Formula	Symmetry	Case	Theory	Remark	Result
RuWO₅(100) surface	Pmma	thickness t = 7.7 Å	HSE06	-	average DOS within approximately ±0.2 eV of the Fermi level 0.270 states/eV per atom
MgAgSe₂O₆	C2/m	Bi on the Se site, on 1 of 6 sublattice sites	mBEEF	doubtful: the average over energy may be far from the value at the Fermi level itself, and can even change the other way	average DOS within approximately ±0.4 eV of the Fermi level 0.261 states/eV per atom
YScRhPt	P4mm	neutral Y-on-Sc antisite, 32-atom cell, from the pure elements	HSE06	doubtful: it includes the strain energy of another functional's geometry	E_form 0.31 eV
ordered Mg₀.₄Cd₀.₄Zn₀.₂S(100) surface	Imm2	thickness t = 8.0 Å	PBEsol	-	E_surf 0.51 J m⁻²